DD-PBE0 on HSE06 geometries run on wurtzite gallium nitride, Sr substituting for Ga, charge +1, spin 1, about Cs symmetry, nucleus: Ga with 4 N at 1.91 to 1.96 Å, 1.96 Å from the atom with the most spin, mean of 2 alike (remark: the isotropic part lacks core polarization) finished: ⁶⁹Ga isotropic hyperfine coupling = -41.8 MHz, axial hyperfine coupling constant b of ⁶⁹Ga (with A∥ = a + 2b) = -0.69 MHz
RPBE//rev-vdW-DF2 run on the reaction ZrCl4(g) + 2 SiH3CH3(g) → ZrSi2(s) + 2 CH4(g) + 4 HCl(g) (remark: this method missed its lab check, putting depositions too far uphill) finished: E_elec(products) − E_elec(reactants) = 2.96 eV, ΔG_rxn (200 °C, each gas at 1 bar) = 1.48 eV, ΔG_rxn (300 °C, each gas at 1 bar) = 1.17 eV, ΔG_rxn (400 °C, each gas at 1 bar) = 0.85 eV
LAK on r2SCAN geometries run on amorphous indium gallium oxide with an atomic In:Ga ratio of 1:5, metal with a share of the trapped electrons at an O vacancy holding one H (charge -1; with two electrons trapped on metals) (remark: such values missed their lab check; a learned potential made the glass; some sites may ionize in a larger cell; some sites aren't minima in HSE06; some sites include a lasting rearrangement of the glass; most sites are probably less stable than at charge +1) finished: average magnitude of ⁷¹Ga C_Q in GaO_4 environments (6 sites) = 18.2 MHz
r2SCAN+rVV10 run on otherwise clean (110)-oriented GaSb surface, reaction PH3(g) + Cl* → PH2* + HCl(g) (exchange with a surface group; the molecule's H atom bonds to the surface group's Cl atom, and the rest of the molecule stays on the surface) at a surface Ga atom, neighbouring Sb site occupied by H, cell area 1.58 nm² (remark: the saddle may be that of another motion) finished: d(H–Cl) at the TS (bond formed) = 1.32 Å, TS bond length of the P–H bond that is cleaved = 2.92 Å, TS bond length of the Ga–Cl bond that is cleaved = 2.72 Å, lower bound on the imaginary vibrational wavenumber of the transition state = 222 cm-1